First-principles data

At the DFT (r2SCAN) level, Co substituting for Al at the coincidence interface of NiAl(110) with Ta-terminated WC-type TaN(0001) (most stable site, solute coverage 1 atom per 1.51 nm², 13:20 coincidence cell, 16.1° rotation, TaN strained 1.5% and -0.6%) (remark: an idealized interface, with no sites tried inside the TaN) shows a shortest Co-Al distance from the solute of 2.41 Å, a shortest Co-Ni distance from the solute of 2.46 Å, a shortest Co-Ta distance from the solute of 2.51 Å, a Bader charge of the Co solute of -0.46 e, a Hirshfeld magnetic moment of the Co solute of 1.57 μB and a Voronoi volume of the Co solute of 13.1 Å³.